Simulation summary

trigonal Zn5MgSe2Te4 (#156) (-1.2% biaxial strain in the (0001) plane) was studied in r²SCAN, where its electron effective mass m* equals 0.15 m_e.
Within r²SCAN, tetragonal Sn2AuPd9 (#123) is found to have a lowest q = 0 optical phonon frequency ν_opt (minus sign if imaginary) of 60.43 cm^-1.
Within HSE06, trigonal AlIn3Sc2N6 (#156) (+2.4% biaxial strain in the (0001) plane) is found to have a V/N of 11.8 Å^3/atom.
Within r²SCAN, tetragonal Zn4FeSc2Ge2 (#139) is found to have a theoretical density of 6.031 g cm⁻³, an average distance from each atom to its closest neighbor of 2.599 Å, an a of 3.905 Å, a c of 19.95 Å and an avg. NN distance at the Zn site (11 neighbors) of 2.766 Å.